formula; case; theory; remark; result
amorphous oxide of In and Ga in the atomic ratio 1:5; "O atom (bonded to 1 In and 2 Ga; 3.48 Å from the defect) at an O vacancy holding two H (charge 0; as two H on metals; the missing O was bonded to 3 Ga; nearest metals Ga at 2.0 Å, Ga at 2.0 Å, Ga at 2.5 Å, Ga at 3.2 Å and Ga at 3.6 Å)"; HSE06 on r2SCAN geometries; "such values missed their lab check; a learned potential made the glass"; quadrupole coupling C_Q of ¹⁷O 6.27 MHz
amorphous In2O3; "O atom (bonded to 4 In; 3.55 Å from the defect) at interstitial H (charge -1; as a hydroxyl; nearest metals In at 2.6 Å, In at 2.6 Å, In at 2.8 Å, In at 2.9 Å and In at 3.0 Å)"; LAK on r2SCAN geometries; "such values missed their lab check; a learned potential made the glass; it may ionize in a larger cell; metals trap two of the electrons, and in HSE06 such forms are almost never as stable as charge +1; includes a lasting rearrangement of the glass"; quadrupole coupling C_Q of ¹⁷O -3.03 MHz
amorphous In-Zn oxide (In:Zn = 5:1); "O atom (bonded to 3 In and 1 Zn; 3.11 Å from the defect) at interstitial H (charge -1; as H on metal; nearest metals In at 1.9 Å, In at 2.3 Å, Zn at 2.6 Å, Zn at 2.9 Å and In at 3.2 Å)"; DFT-r2SCAN; "such values missed their lab check; a learned potential made the glass; usually not the lowest form at this charge; the sign means little, as η is near 1"; "quadrupole coupling C_Q of ¹⁷O -1.59 MHz; field-gradient asymmetry η 0.92"
a-InGaZnO4; "O atom (bonded to 1 In, 2 Ga and 1 Zn; 3.11 Å from the defect) at an O vacancy (charge 0; the missing O was bonded to 3 In and 1 Ga; nearest metals In at 1.9 Å, In at 2.0 Å, In at 2.5 Å, Ga at 2.5 Å and Ga at 2.9 Å)"; LAK on r2SCAN geometries; "such values missed their lab check; a learned potential made the glass"; quadrupole coupling C_Q of ¹⁷O -1.98 MHz
a-Ga2O3; "O atom (bonded to 3 Ga; 3.24 Å from the defect) at interstitial H (charge -1; as H on metal; nearest metals Ga at 1.6 Å, Ga at 2.3 Å, Ga at 2.6 Å, Ga at 2.7 Å and Ga at 3.1 Å)"; HSE06 on r2SCAN geometries; "such values missed their lab check; a learned potential made the glass; usually not the lowest form at this charge; includes a lasting rearrangement of the glass"; quadrupole coupling C_Q of ¹⁷O 6.73 MHz
amorphous In-Ga-Zn oxide (In:Ga:Zn = 3:1:2); O atom (bonded to 3 In at 2.05 to 2.18 Å), defect-free, quenched sample 3; LAK on r2SCAN geometries; "such values missed their lab check; a learned potential made the glass"; quadrupole coupling C_Q of ¹⁷O -1.54 MHz
amorphous oxide of In and Ga in the atomic ratio 1:2; O atom (bonded to 2 In and 1 Ga at 1.82 to 2.11 Å), undefected host, quenched structure no. 1; r2SCAN with semicore states; "such values missed their lab check; a learned potential made the glass"; quadrupole coupling C_Q of ¹⁷O 4.99 MHz
amorphous In-Ga-Zn oxide (In:Ga:Zn = 5:1:6); "O atom (bonded to 2 In and 2 Zn; 3.45 Å from the defect) at interstitial H (charge +1; as a hydroxyl; nearest metals In at 2.5 Å, In at 2.7 Å, In at 2.7 Å, Zn at 2.8 Å and Zn at 3.0 Å)"; HSE06 on r2SCAN geometries; "such values missed their lab check; a learned potential made the glass"; quadrupole coupling C_Q of ¹⁷O 1.96 MHz
amorphous In-Ga-Zn-O (In:Ga:Zn = 2:1:1); "O atom (bonded to 1 In, 1 Ga and 2 Zn; 3.74 Å from the defect) at interstitial H (charge +1; as a hydroxyl; nearest metals Ga at 2.5 Å, In at 2.7 Å, In at 3.0 Å, In at 3.3 Å and Zn at 3.5 Å)"; LAK on r2SCAN geometries; "such values missed their lab check; a learned potential made the glass"; quadrupole coupling C_Q of ¹⁷O -2.24 MHz
amorphous In-Ga-Zn-O (In:Ga:Zn = 1:3:2); O atom (bonded to 1 In and 3 Zn at 2.01 to 2.12 Å), undefected host, quenched structure no. 4; LAK on r2SCAN geometries; "such values missed their lab check; a learned potential made the glass"; quadrupole coupling C_Q of ¹⁷O -2.90 MHz
amorphous In-Ga-Zn-O (In:Ga:Zn = 1:1:2); "O atom (bonded to 3 In and 1 Zn; 3.55 Å from the defect) at interstitial H (charge -1; as a hydroxyl; nearest metals Zn at 2.3 Å, In at 2.5 Å, In at 2.8 Å, Zn at 2.8 Å and Ga at 3.1 Å)"; LAK on r2SCAN geometries; "such values missed their lab check; a learned potential made the glass; it may ionize in a larger cell; metals trap two of the electrons, and in HSE06 such forms are almost never as stable as charge +1; includes a lasting rearrangement of the glass"; quadrupole coupling C_Q of ¹⁷O 2.55 MHz
amorphous oxide of In and Zn in the atomic ratio 1:5; O atom (bonded to 4 Zn at 1.95 to 2.04 Å) (the higher in coupling of 2 such), undefected host, quenched structure no. 1; DFT-r2SCAN; "such values missed their lab check; a learned potential made the glass"; "quadrupole coupling C_Q of ¹⁷O 2.79 MHz; field-gradient asymmetry η 0.38"
amorphous In-Ga-Zn-O (In:Ga:Zn = 10:1:1); O atom (bonded to 2 In, 1 Ga and 1 Zn at 1.87 to 2.46 Å), undefected host, quenched structure no. 1; r2SCAN with semicore states; "such values missed their lab check; a learned potential made the glass"; quadrupole coupling C_Q of ¹⁷O 3.49 MHz
amorphous In-Zn oxide (In:Zn = 1:3); "O atom (bonded to 2 In and 2 Zn; 3.36 Å from the defect) at an O vacancy (charge 0; the missing O was bonded to 4 Zn; nearest metals Zn at 1.5 Å, Zn at 1.9 Å, Zn at 2.2 Å, Zn at 2.3 Å and Zn at 3.3 Å)"; HSE06 on r2SCAN geometries; "such values missed their lab check; a learned potential made the glass; includes a lasting rearrangement of the glass"; quadrupole coupling C_Q of ¹⁷O 2.62 MHz
amorphous In-Ga oxide (In:Ga = 3:1); "O atom (bonded to 2 In and 1 Ga; 3.54 Å from the defect) at an O vacancy (charge +2; the missing O was bonded to 3 In; nearest metals In at 2.3 Å, In at 2.5 Å, In at 2.6 Å, In at 2.6 Å and Ga at 3.5 Å)"; HSE06 on r2SCAN geometries; "such values missed their lab check; a learned potential made the glass"; quadrupole coupling C_Q of ¹⁷O -2.92 MHz
amorphous In-Ga-Zn-O (In:Ga:Zn = 2:3:1); "O atom (bonded to 2 In and 1 Ga; 3.89 Å from the defect) at interstitial H (charge -1; as H on metal; nearest metals Ga at 1.5 Å, Ga at 1.9 Å, Ga at 3.1 Å, Ga at 3.6 Å and In at 3.8 Å)"; DFT-r2SCAN; "such values missed their lab check; a learned potential made the glass; usually not the lowest form at this charge; includes a lasting rearrangement of the glass"; "quadrupole coupling C_Q of ¹⁷O 4.08 MHz; field-gradient asymmetry η 0.69"